Relaxed structures from a DFT study of Si on Ga's site at the Sb core of the 90° Shockley partial in GaSb (F-43m)

They can include metastable forms and reference structures, such as a clean host or a free molecule. Learned potentials proposed many of the starting structures, and made any amorphous part.

The defect in the dipole's cell (Ga287Sb288Si, charge -2, net moment 1 μB), relaxed in r2SCAN:
576
Lattice="21.2393 -21.3152 0.0118 23.7565 21.3152 -0.032 0 0 17.3492" pbc="T T T"
Sb 22.124 -18.21 0.038
Ga 24.596 -17.312 0.029
Sb 16.961 -14.663 0.029
Sb 24.486 -14.656 0.019
Ga 19.469 -13.766 0.029
Ga 26.95 -13.724 0.007
Sb 11.88 -11.113 0.03
Sb 19.437 -11.1 0.02
Sb 26.91 -11.086 0.001
Ga 14.402 -10.204 0.004
Ga 21.946 -10.212 0.013
Sb 21.979 -7.551 0.011
Ga 16.979 -6.65 0.007
Ga 24.486 -6.655 0.001
Ga 31.889 -6.739 -0.006
Ga 9.305 -6.625 0.025
Sb 9.213 -3.96 0.029
Sb 17.101 -3.988 0
Sb 24.607 -3.996 0
Sb 39.162 -4.043 0.023
Ga 34.379 -3.252 0.031
Ga 4.154 -3.104 0.032
Ga 19.652 -3.109 0.004
Sb 20.008 -0.462 0.004
Sb 41.323 -0.45 0.04
Ga 22.524 0.455 -0.008
Sb 38.322 3.01 0.043
Sb 8.271 3.108 -0.007
Sb 22.854 3.105 -0.003
Sb 15.517 3.236 0
Ga 33.068 3.888 0.019
Ga 25.384 4.003 -0.006
Ga 40.814 3.983 0.022
Ga 17.996 4.057 -0.001
Sb 33.095 6.587 0.001
Sb 18.066 6.691 -0.005
Sb 25.502 6.663 -0.004
Ga 28.029 7.539 0
Ga 35.629 7.5 0.006
Ga 20.549 7.572 -0.008
Sb 20.573 10.221 -0.007
Sb 28.064 10.206 -0.001
Ga 15.61 11.041 -0.002
Ga 23.064 11.109 -0.007
Ga 30.583 11.09 0.009
Sb 15.574 13.674 0.012
Sb 23.027 13.763 -0.006
Sb 30.556 13.762 0
Ga 18.027 14.604 0.01
Ga 25.52 14.655 -0.003
Sb 25.415 17.311 -0.003
Ga 20.392 18.218 0.027
Sb 3.806 -0.447 0.125
Ga 38.768 0.336 0.11
Ga 8.607 0.429 0.089
Ga 1.275 0.452 0.073
Sb 34.797 -0.704 0.312
Ga 14.943 0.677 0.346
Ga 12.658 0.666 1.348
Sb 13.226 -3.865 2.01
Sb 11.878 3.158 2.028
Sb 30.633 -11.085 2.138
Sb 33.121 -7.638 2.148
Ga 13.172 -6.555 2.103
Ga 15.854 -3.048 2.147
Sb 31.055 -0.483 2.107
Ga 26.271 0.454 2.123
Ga 7.035 4.059 2.132
Ga 14.289 4.151 2.133
Ga 9.421 7.602 2.097
Sb 18.386 -18.203 2.209
Ga 20.872 -17.3 2.205
Sb 20.75 -14.646 2.193
Sb 28.195 -14.617 2.158
Ga 15.651 -13.812 2.199
Ga 23.242 -13.758 2.184
Sb 15.648 -11.119 2.183
Sb 23.198 -11.103 2.177
Ga 33.135 -10.265 2.15
Ga 10.623 -10.172 2.199
Ga 18.17 -10.215 2.191
Ga 25.687 -10.201 2.173
Sb 10.634 -7.472 2.188
Sb 18.208 -7.54 2.194
Sb 25.711 -7.55 2.169
Ga 35.609 -6.8 2.214
Ga 20.736 -6.66 2.182
Ga 28.205 -6.665 2.154
Sb 35.585 -4.159 2.226
Sb 5.459 -3.971 2.21
Sb 20.862 -3.997 2.187
Sb 28.303 -4.013 2.155
Si 37.976 -3.158 2.182
Ga 23.39 -3.093 2.169
Ga 30.8 -3.139 2.15
Ga 7.966 -3.023 2.243
Sb 37.431 -0.604 2.228
Sb 16.407 -0.432 2.245
Sb 23.716 -0.443 2.17
Ga 18.897 0.446 2.202
Ga 42.549 0.463 2.185
Sb 34.288 2.978 2.219
Sb 4.601 3.102 2.187
Sb 19.148 3.102 2.169
Sb 26.636 3.102 2.154
Ga 36.938 3.827 2.197
Ga 21.644 4.005 2.168
Ga 29.214 3.954 2.156
Sb 36.884 6.545 2.175
Sb 29.297 6.633 2.161
Sb 21.761 6.663 2.163
Sb 14.352 6.761 2.162
Ga 31.845 7.493 2.187
Ga 16.848 7.563 2.165
Ga 24.264 7.56 2.164
Sb 16.854 10.195 2.168
Sb 24.306 10.22 2.165
Sb 31.869 10.191 2.174
Ga 19.329 11.091 2.163
Ga 26.812 11.113 2.166
Sb 19.295 13.739 2.163
Sb 26.789 13.777 2.169
Ga 21.772 14.637 2.164
Ga 29.299 14.679 2.174
Sb 21.663 17.286 2.163
Ga 24.132 18.199 2.163
Sb 23.808 20.856 2.182
Ga 33.565 0.389 2.336
Ga 5.104 0.459 2.277
Sb 7.692 -0.358 2.431
Sb 12.668 -0.381 3.878
Ga 12.079 -2.977 4.234
Ga 38.881 0.375 4.243
Ga 10.674 4.111 4.228
Sb 10.658 6.739 4.249
Ga 26.96 -13.762 4.341
Sb 26.91 -11.115 4.336
Ga 14.39 -10.169 4.34
Ga 21.952 -10.217 4.346
Ga 29.392 -10.238 4.314
Sb 21.986 -7.558 4.343
Sb 29.388 -7.606 4.32
Sb 14.407 -7.472 4.311
Ga 31.884 -6.811 4.314
Ga 24.488 -6.654 4.336
Sb 31.915 -4.197 4.289
Sb 24.609 -3.999 4.332
Sb 39.188 -4.033 4.325
Ga 27.115 -3.103 4.323
Sb 27.409 -0.454 4.321
Ga 29.927 0.401 4.315
Sb 30.436 3.041 4.347
Sb 38.338 3.026 4.343
Sb 15.436 3.101 4.277
Sb 22.865 3.107 4.333
Sb 8.209 3.228 4.335
Ga 17.923 3.984 4.332
Ga 25.396 4.004 4.323
Ga 40.829 3.986 4.336
Sb 18.037 6.638 4.331
Sb 25.515 6.67 4.327
Ga 20.524 7.54 4.332
Ga 35.628 7.492 4.344
Ga 13.13 7.605 4.33
Ga 28.042 7.558 4.323
Sb 13.119 10.226 4.329
Sb 20.558 10.195 4.331
Sb 28.089 10.232 4.329
Ga 15.619 11.041 4.341
Ga 23.048 11.094 4.334
Ga 30.614 11.138 4.334
Sb 23.012 13.75 4.337
Sb 30.622 13.828 4.334
Ga 18.041 14.613 4.32
Ga 25.504 14.643 4.335
Sb 25.388 17.298 4.337
Ga 20.424 18.219 4.315
Sb 22.128 -18.206 4.375
Ga 24.603 -17.306 4.368
Sb 16.973 -14.665 4.361
Sb 24.483 -14.656 4.354
Ga 19.478 -13.768 4.36
Sb 11.88 -11.118 4.362
Sb 19.445 -11.105 4.352
Ga 16.952 -6.613 4.36
Ga 9.389 -6.505 4.366
Sb 17.041 -3.939 4.368
Sb 9.414 -3.794 4.371
Ga 34.355 -3.276 4.418
Ga 4.118 -3.115 4.367
Ga 19.614 -3.088 4.351
Sb 3.769 -0.455 4.374
Sb 19.97 -0.44 4.427
Sb 41.413 -0.448 4.372
Ga 15.153 0.428 4.395
Ga 1.256 0.455 4.369
Ga 22.514 0.456 4.364
Ga 33.062 3.864 4.405
Sb 33.094 6.57 4.379
Sb 15.595 13.669 4.364
Sb 33.969 -0.68 4.747
Ga 8.802 0.663 4.703
Ga 11.081 0.655 5.706
Sb 31.328 -0.613 6.305
Ga 30.784 -3.187 6.438
Sb 11.823 3.146 6.376
Ga 9.429 7.58 6.438
Sb 18.367 -18.206 6.55
Ga 20.859 -17.309 6.545
Sb 20.744 -14.651 6.534
Sb 28.19 -14.611 6.525
Ga 15.699 -13.757 6.525
Ga 23.238 -13.765 6.526
Sb 15.672 -11.083 6.505
Sb 23.193 -11.107 6.518
Sb 30.632 -11.099 6.479
Ga 10.624 -10.177 6.53
Ga 18.191 -10.203 6.518
Ga 25.683 -10.208 6.502
Ga 33.118 -10.239 6.506
Sb 25.706 -7.558 6.503
Sb 33.107 -7.616 6.506
Sb 10.633 -7.479 6.532
Sb 18.226 -7.54 6.51
Ga 35.596 -6.787 6.539
Ga 20.749 -6.66 6.51
Ga 28.201 -6.681 6.491
Ga 13.167 -6.559 6.502
Sb 5.431 -4.005 6.524
Sb 20.873 -4.002 6.503
Sb 28.293 -4.038 6.486
Sb 13.214 -3.866 6.49
Ga 7.925 -3.052 6.519
Ga 23.399 -3.099 6.501
Ga 37.94 -3.098 6.509
Sb 23.733 -0.45 6.512
Sb 37.763 -0.442 6.479
Ga 26.24 0.471 6.489
Sb 4.597 3.113 6.527
Sb 19.123 3.091 6.506
Sb 26.619 3.115 6.499
Ga 14.307 4.01 6.463
Ga 21.634 3.99 6.499
Ga 29.18 3.995 6.488
Ga 37.048 3.956 6.522
Ga 7.043 4.069 6.53
Sb 36.951 6.633 6.509
Sb 14.332 6.659 6.478
Sb 21.755 6.654 6.5
Sb 29.281 6.662 6.499
Ga 16.819 7.53 6.497
Ga 24.262 7.546 6.497
Ga 31.823 7.529 6.517
Sb 16.843 10.172 6.508
Sb 24.3 10.207 6.501
Sb 31.86 10.215 6.509
Ga 19.317 11.089 6.492
Ga 26.808 11.094 6.499
Sb 19.286 13.744 6.495
Sb 26.776 13.756 6.501
Ga 21.764 14.647 6.505
Ga 29.282 14.651 6.497
Sb 21.642 17.299 6.501
Ga 24.121 18.207 6.505
Sb 23.867 20.873 6.543
Sb 35.567 -4.165 6.562
Ga 15.807 -3.007 6.561
Sb 7.347 -0.435 6.623
Ga 4.869 0.452 6.58
Ga 18.666 0.45 6.589
Ga 42.581 0.465 6.551
Sb 34.518 3.042 6.566
Sb 16.064 -0.347 6.745
Ga 35.259 0.46 6.724
Sb 11.076 -0.412 8.212
Ga 30.072 0.42 8.498
Ga 29.405 -10.21 8.647
Sb 14.442 -7.523 8.648
Sb 31.93 -4.079 8.649
Ga 11.71 -3.006 8.562
Sb 27.494 -0.453 8.607
Sb 30.463 3.068 8.627
Ga 10.686 4.091 8.563
Sb 10.648 6.718 8.607
Ga 13.131 7.564 8.642
Sb 13.123 10.19 8.645
Sb 22.126 -18.209 8.717
Ga 24.598 -17.31 8.706
Sb 24.489 -14.653 8.694
Sb 16.97 -14.649 8.703
Ga 19.478 -13.758 8.703
Ga 26.953 -13.719 8.682
Sb 11.881 -11.111 8.702
Sb 19.441 -11.093 8.694
Sb 26.915 -11.08 8.675
Ga 14.402 -10.203 8.678
Ga 21.95 -10.209 8.686
Sb 29.414 -7.571 8.659
Sb 21.981 -7.549 8.684
Ga 24.488 -6.654 8.674
Ga 31.903 -6.713 8.671
Ga 9.303 -6.625 8.701
Ga 16.979 -6.65 8.682
Sb 39.194 -4.058 8.653
Sb 9.211 -3.959 8.706
Sb 17.101 -3.988 8.675
Sb 24.61 -3.996 8.671
Ga 4.147 -3.107 8.709
Ga 19.652 -3.109 8.678
Ga 27.122 -3.095 8.651
Sb 20.008 -0.461 8.679
Sb 41.366 -0.458 8.703
Ga 38.841 0.388 8.727
Ga 22.523 0.457 8.667
Sb 38.344 3.042 8.699
Sb 8.27 3.108 8.669
Sb 22.853 3.107 8.673
Sb 15.517 3.236 8.674
Ga 33.074 3.887 8.688
Ga 25.384 4.004 8.669
Ga 40.835 4.002 8.693
Ga 17.995 4.059 8.673
Sb 33.096 6.587 8.671
Sb 18.066 6.692 8.67
Sb 25.501 6.665 8.672
Ga 28.027 7.54 8.675
Ga 35.629 7.503 8.673
Ga 20.547 7.581 8.666
Sb 20.567 10.231 8.668
Sb 28.063 10.207 8.675
Ga 15.61 11.05 8.674
Ga 23.06 11.112 8.668
Ga 30.582 11.092 8.682
Sb 15.584 13.681 8.697
Sb 23.022 13.766 8.673
Sb 30.554 13.763 8.675
Ga 18.04 14.617 8.661
Ga 25.516 14.656 8.673
Sb 25.405 17.311 8.673
Ga 20.398 18.199 8.676
Ga 34.415 -3.271 8.754
Sb 3.815 -0.448 8.811
Ga 8.605 0.429 8.766
Ga 1.29 0.454 8.769
Ga 14.944 0.677 9.021
Sb 34.888 -0.7 9.078
Ga 12.658 0.666 10.023
Sb 13.226 -3.864 10.685
Sb 11.879 3.157 10.702
Sb 28.19 -14.621 10.833
Sb 30.625 -11.095 10.813
Ga 33.123 -10.277 10.823
Ga 25.687 -10.2 10.847
Sb 33.11 -7.656 10.821
Sb 25.712 -7.549 10.842
Ga 28.205 -6.663 10.826
Ga 13.172 -6.554 10.777
Sb 28.3 -4.01 10.824
Ga 37.99 -3.162 10.84
Ga 23.393 -3.094 10.841
Ga 30.797 -3.136 10.824
Ga 15.855 -3.047 10.822
Sb 37.465 -0.575 10.765
Sb 31.046 -0.478 10.763
Sb 23.716 -0.443 10.842
Ga 26.27 0.453 10.795
Sb 19.148 3.104 10.844
Sb 26.637 3.101 10.827
Ga 21.643 4.01 10.843
Ga 29.216 3.95 10.829
Ga 7.032 4.055 10.808
Ga 14.289 4.151 10.807
Sb 29.298 6.631 10.834
Sb 36.883 6.55 10.843
Sb 21.758 6.67 10.839
Sb 14.353 6.761 10.836
Ga 9.416 7.595 10.771
Ga 16.847 7.566 10.839
Ga 24.262 7.563 10.84
Sb 16.854 10.197 10.842
Sb 24.301 10.223 10.842
Sb 31.868 10.193 10.846
Ga 19.324 11.109 10.84
Ga 26.809 11.115 10.842
Sb 19.281 13.756 10.842
Sb 26.785 13.778 10.846
Ga 21.76 14.645 10.841
Ga 29.295 14.679 10.85
Sb 21.647 17.293 10.842
Ga 24.117 18.196 10.842
Sb 18.385 -18.203 10.885
Ga 20.871 -17.3 10.882
Sb 20.751 -14.646 10.868
Ga 15.651 -13.808 10.871
Ga 23.242 -13.758 10.859
Sb 15.649 -11.116 10.857
Sb 23.199 -11.102 10.852
Ga 10.624 -10.173 10.873
Ga 18.171 -10.214 10.865
Sb 10.635 -7.473 10.863
Sb 18.209 -7.539 10.868
Ga 35.586 -6.806 10.893
Ga 20.736 -6.66 10.856
Sb 35.578 -4.189 10.922
Sb 5.452 -3.972 10.887
Sb 20.864 -3.997 10.86
Ga 7.961 -3.024 10.92
Sb 16.408 -0.431 10.92
Ga 18.898 0.447 10.877
Ga 42.532 0.46 10.873
Sb 34.283 2.989 10.898
Sb 4.599 3.099 10.864
Ga 36.936 3.834 10.855
Ga 31.844 7.496 10.857
Sb 23.797 20.855 10.866
Ga 33.545 0.407 11.022
Ga 5.107 0.457 10.961
Sb 7.693 -0.358 11.11
Sb 12.669 -0.38 12.553
Ga 12.079 -2.976 12.908
Ga 38.745 0.418 12.948
Ga 10.675 4.11 12.902
Sb 10.657 6.737 12.923
Ga 24.599 -17.308 13.044
Sb 16.97 -14.661 13.035
Sb 24.48 -14.658 13.029
Ga 19.477 -13.767 13.034
Ga 26.957 -13.765 13.016
Sb 11.881 -11.12 13.037
Sb 19.445 -11.104 13.027
Sb 26.905 -11.119 13.011
Ga 14.39 -10.168 13.015
Ga 21.952 -10.217 13.02
Ga 29.386 -10.243 12.988
Sb 21.986 -7.558 13.017
Sb 29.379 -7.612 12.994
Sb 14.408 -7.472 12.986
Ga 31.875 -6.821 12.984
Ga 24.488 -6.655 13.009
Ga 16.953 -6.612 13.034
Ga 9.389 -6.506 13.041
Sb 31.883 -4.208 12.973
Sb 24.608 -4 13.005
Sb 39.191 -4.033 13.042
Sb 17.042 -3.939 13.043
Sb 9.414 -3.795 13.044
Ga 4.107 -3.117 13.045
Ga 19.616 -3.088 13.025
Ga 27.114 -3.102 12.996
Sb 27.409 -0.454 12.994
Sb 41.305 -0.461 13.012
Ga 29.932 0.393 12.988
Ga 22.517 0.455 13.039
Sb 30.435 3.038 13.023
Sb 15.436 3.102 12.952
Sb 22.865 3.107 13.006
Sb 38.324 3.068 13.02
Sb 8.21 3.226 13.009
Ga 17.924 3.985 13.006
Ga 25.397 4.003 12.998
Ga 40.831 3.992 13.011
Sb 18.037 6.64 13.005
Sb 25.516 6.669 13
Ga 20.521 7.549 13.008
Ga 35.629 7.49 13.018
Ga 13.13 7.604 13.003
Ga 28.043 7.556 12.996
Sb 13.119 10.224 13
Sb 20.551 10.207 13.009
Sb 28.089 10.231 13.002
Ga 15.618 11.042 13.015
Ga 23.043 11.099 13.011
Ga 30.614 11.137 13.008
Sb 15.598 13.665 13.033
Sb 23.004 13.756 13.014
Sb 30.622 13.827 13.008
Ga 18.038 14.637 13.016
Ga 25.496 14.645 13.012
Sb 25.374 17.3 13.019
Ga 20.402 18.204 13.011
Sb 22.124 -18.208 13.052
Ga 34.321 -3.298 13.067
Sb 3.759 -0.457 13.053
Sb 19.972 -0.44 13.102
Ga 15.154 0.429 13.07
Ga 1.243 0.451 13.051
Ga 33.051 3.882 13.077
Sb 33.09 6.581 13.051
Sb 33.891 -0.701 13.403
Ga 8.805 0.662 13.38
Ga 11.084 0.656 14.381
Sb 31.306 -0.634 14.995
Ga 30.765 -3.209 15.126
Sb 11.824 3.146 15.051
Ga 14.308 4.011 15.138
Ga 9.428 7.577 15.112
Sb 18.354 -18.21 15.225
Ga 20.85 -17.315 15.219
Sb 20.737 -14.656 15.208
Sb 28.188 -14.613 15.199
Ga 15.697 -13.759 15.202
Ga 23.232 -13.769 15.201
Sb 15.671 -11.084 15.18
Sb 23.189 -11.111 15.193
Sb 30.628 -11.104 15.153
Ga 10.625 -10.18 15.205
Ga 18.19 -10.204 15.193
Ga 25.679 -10.213 15.178
Ga 33.115 -10.246 15.177
Sb 25.7 -7.562 15.179
Sb 33.099 -7.625 15.177
Sb 10.634 -7.481 15.206
Sb 18.226 -7.541 15.185
Ga 35.587 -6.795 15.198
Ga 20.749 -6.661 15.184
Ga 28.194 -6.688 15.166
Ga 13.168 -6.559 15.176
Sb 35.542 -4.176 15.219
Sb 5.432 -4.007 15.196
Sb 20.874 -4.003 15.178
Sb 28.274 -4.044 15.167
Sb 13.215 -3.866 15.164
Ga 7.926 -3.052 15.192
Ga 23.401 -3.1 15.175
Ga 37.91 -3.099 15.186
Ga 15.807 -3.007 15.236
Sb 23.737 -0.451 15.188
Sb 37.664 -0.448 15.186
Ga 26.247 0.468 15.168
Ga 42.502 0.45 15.198
Sb 4.598 3.112 15.201
Sb 19.123 3.091 15.18
Sb 26.619 3.113 15.174
Sb 34.497 3.062 15.233
Ga 21.635 3.99 15.172
Ga 29.179 3.993 15.163
Ga 37.034 3.955 15.214
Ga 7.043 4.067 15.204
Sb 36.948 6.632 15.19
Sb 14.332 6.66 15.153
Sb 21.756 6.653 15.172
Sb 29.282 6.66 15.173
Ga 16.82 7.529 15.173
Ga 24.263 7.545 15.17
Ga 31.823 7.531 15.195
Sb 16.843 10.17 15.181
Sb 24.301 10.206 15.173
Sb 31.86 10.215 15.184
Ga 19.315 11.094 15.18
Ga 26.809 11.093 15.173
Sb 19.278 13.749 15.182
Sb 26.776 13.755 15.173
Ga 29.282 14.649 15.171
Ga 21.756 14.652 15.185
Sb 21.631 17.305 15.195
Ga 24.111 18.208 15.194
Sb 23.814 20.871 15.207
Sb 7.348 -0.435 15.297
Ga 18.667 0.45 15.263
Ga 4.87 0.451 15.251
Sb 16.065 -0.346 15.419
Ga 35.141 0.468 15.367
Sb 11.077 -0.412 16.886
Ga 11.711 -3.007 17.235
Ga 30.082 0.42 17.192
Ga 10.687 4.092 17.238
Ga 29.399 -10.221 17.322
Sb 29.402 -7.586 17.335
Sb 14.442 -7.524 17.323
Sb 31.914 -4.114 17.33
Ga 27.118 -3.095 17.335
Sb 27.502 -0.454 17.289
Sb 30.46 3.07 17.305
Sb 10.648 6.719 17.281
Ga 13.131 7.564 17.317
Sb 13.121 10.191 17.318
